SiGe (F-43m) with 6.25% of the Ge atoms replaced by Cd (1.5×10²¹ cm⁻³), periodically doped ordered alloy, neutral impurities, r2SCAN cell parameters from before doping, excluding SOC by TASK on r2SCAN geometries (remark: the same calculation in HSE06 missed its lab check) → calculated change in the band gap (undoped host with as many holes in jellium) 0.070 eV, optical effective mass (undoped host with as many holes in jellium) 0.367 m_e, unscreened plasma energy (undoped host with as many holes in jellium) 3.32 eV
cubic In2O3 (space group Ia-3) in which Te replaces 3.12% of the In atoms (9.5×10²⁰ cm⁻³), neutral dopant in a periodic supercell, site coordinated by 6 O, undoped r2SCAN lattice parameters, site symmetry 3, without SOC by r²SCAN (remark: the same calculation in HSE06 missed its lab check; another form is close in energy, and other methods may prefer it) → calculated change in the band gap (undoped host with as many electrons in jellium) -0.020 eV, rise of the absorption edge (undoped host with as many electrons in jellium) 1.206 eV, optical effective mass (undoped host with as many electrons in jellium) 0.388 m_e, unscreened plasma energy (undoped host with as many electrons in jellium) 1.84 eV
GaAlAs2 (P-4m2) containing 1.4×10²¹ Zn atoms/cm³ in place of 12.5% of the Ga atoms, periodically doped ordered alloy, neutral impurities, r2SCAN cell parameters from before doping, excluding SOC by r²SCAN (remark: the same calculation in HSE06 missed its lab check) → calculated change in the band gap (undoped host with as many holes in jellium) 0.026 eV, rise of the absorption edge (undoped host with as many holes in jellium) 0.409 eV, optical effective mass (undoped host with as many holes in jellium) 0.514 m_e, unscreened plasma energy (undoped host with as many holes in jellium) 1.92 eV
AlSb (F-43m) with 6.25% of the Sb atoms replaced by C (1.1×10²¹ cm⁻³), periodic doping, neutral charge state, lattice vectors held at pristine r2SCAN+rVV10 values, SOC off by LAK on r2SCAN geometries (remark: the same calculation in HSE06 missed its lab check) → calculated change in the band gap (undoped host with as many holes in jellium) 0.028 eV, optical effective mass (undoped host with as many holes in jellium) 0.449 m_e, unscreened plasma energy (undoped host with as many holes in jellium) 1.81 eV
bulk SiGe (F-43m) in which 3.12% of the germanium sites are occupied by zinc (impurity density 7.3×10²⁰ cm⁻³), periodically doped ordered alloy, neutral impurities, r2SCAN cell parameters from before doping, excluding SOC by TASK on r2SCAN geometries (remark: the same calculation in HSE06 missed its lab check) → calculated change in the band gap (undoped host with as many holes in jellium) 0.035 eV, optical effective mass (undoped host with as many holes in jellium) 0.323 m_e, unscreened plasma energy (undoped host with as many holes in jellium) 2.50 eV
InAlP2 in space group P-4m2 doped to 6.8×10²⁰ cm⁻³ with Se on the P sublattice (3.12% of sites), periodically doped ordered alloy, neutral impurities, r2SCAN cell parameters from before doping, excluding SOC by HSE06 on r2SCAN geometries (remark: this method missed its lab check) → calculated change in the band gap (undoped host with as many electrons in jellium) -0.042 eV
HfS2 (P-3m1) with P on 5.56% of the S sites (1.7×10²¹ cm⁻³), ordered uncharged dopants in a bulk layered crystal, r2SCAN+rVV10-optimized lattice of the undoped material, spin-orbit effects ignored by TASK on r2SCAN+rVV10 geometries (remark: the same calculation in HSE06 missed its lab check) → calculated change in the band gap (undoped host with as many holes in jellium) 0.064 eV, optical effective mass (undoped host with as many holes in jellium) 0.971 m_e, unscreened plasma energy (undoped host with as many holes in jellium) 1.53 eV
bulk InSb (F-43m) in which 1.56% of the antimony sites are occupied by selenium (impurity density 2.3×10²⁰ cm⁻³), periodic doping, neutral charge state, lattice vectors held at pristine r2SCAN+rVV10 values, SOC off by LAK on r2SCAN geometries (remark: the same calculation in HSE06 missed its lab check) → calculated change in the band gap (undoped host with as many electrons in jellium) -0.003 eV
WSe2 (2H polytype, P63/mmc) containing 3.2×10²⁰ Br atoms per cm³ on 1% of its Se lattice sites, ordered uncharged dopants in a bulk layered crystal, r2SCAN+rVV10-optimized lattice of the undoped material, spin-orbit effects ignored by r2SCAN on r2SCAN+rVV10 geometries (remark: the same calculation in HSE06 missed its lab check) → calculated change in the band gap (undoped host with as many electrons in jellium) -0.001 eV, optical effective mass (undoped host with as many electrons in jellium) 0.544 m_e, unscreened plasma energy (undoped host with as many electrons in jellium) 0.904 eV
bulk ZnSe (F-43m) in which 1.56% of the selenium sites are occupied by bromine (impurity density 3.4×10²⁰ cm⁻³), neutral dopants arranged periodically, fixed undoped r2SCAN cell, without spin-orbit interaction by LAK on r2SCAN geometries (remark: the same calculation in HSE06 missed its lab check) → calculated change in the band gap (undoped host with as many electrons in jellium) -0.003 eV, rise of the absorption edge (undoped host with as many electrons in jellium) 0.874 eV, optical effective mass (undoped host with as many electrons in jellium) 0.312 m_e, unscreened plasma energy (undoped host with as many electrons in jellium) 1.23 eV
BP (F-43m) with S on 6.25% of the P sites (2.7×10²¹ cm⁻³), periodic array of neutral dopants, at the undoped r2SCAN lattice, no spin-orbit coupling by TASK on r2SCAN geometries (remark: the same calculation in HSE06 missed its lab check) → calculated change in the band gap (undoped host with as many electrons in jellium) -0.038 eV, optical effective mass (undoped host with as many electrons in jellium) 0.416 m_e, unscreened plasma energy (undoped host with as many electrons in jellium) 2.98 eV